First-principles data

| Crystal | System | Functional | Remark | Result |
|---|---|---|---|---|
| the reaction HCHO* → CH2* + O* on Ru(0001) precovered with 1.3 dmbd per nm² | 1.59 nm² cell, dmbd: 2,3-dimethylbutadiene | rev-vdW-DF2 | this method missed its lab check on clean surfaces' barriers; the clean surface's cell may differ in width | coverage-induced shift of the transition-state energy from its clean-surface value, both relative to the gas phase 0.00 eV |
| an intermediate of the gas-phase ligand exchange GaH(CH3)2 + AlH3 → GaH2(CH3) + AlH2(CH3) | singlet, with both the old and the new bonds | r²SCAN-D4//ωB97X-D3(BJ) | not checked against measurements | enthalpy change from the free reactants at 298 K -115.3 kJ mol⁻¹ |